{"formula": "V2CoS2Se2", "sg": "#8", "xc": "PET-OMat-S (machine-learned potential)", "remark": "without LO-TO splitting", "highest zone-center phonon frequency [cm-1]": 408}